Calculated properties

| Formula | Case | Functional | Remark | Isotropic ⁶⁹Ga hyperfine coupling a [MHz] | Axial ⁶⁹Ga hyperfine coupling b (A∥ = a + 2b) [MHz] |
|---|---|---|---|---|---|
| wurtzite GaN | nitrogen-on-gallium antisite, charge -1, spin 1/2, about Cs symmetry, nucleus: Ga with 4 N at 1.86 to 1.97 Å, 3.45 Å from the atom with the most spin | r2SCAN on HSE06 geometries | the isotropic part lacks core polarization; in a test radical the isotropic part was over 25% off the all-electron value | -11.7 | 0.62 |